## noncrystalline SiO2 surface with 4.1 OH per 100 Å², etch step (*O)2SiF2 + ClF3(g) → (*O)SiF3 + *OClF2 (ClF3 breaking the Si-O back bond; once the site has reacted with 1 HF), reacting Si: initial d(Si-F) = 1.57, 1.58 Å, d(Si-O) = 1.60, 1.61 Å, 1.61 Å bond broken, 1.45 nm² supercell
r²SCAN+rVV10 results
remark: one patch of a glass that a learned potential made; one site of one small amorphous model; the surface is metastable, as it has a lower form; charges from the smooth valence density
Bader charge of the reacting Si atom at the transition state: 3.29 e
Bader charge of the reacting O atom at the transition state: -1.59 e
Bader charge of the reacting Cl atom at the transition state: 1.30 e
Bader charge of the reacting F atom at the transition state: -0.82 e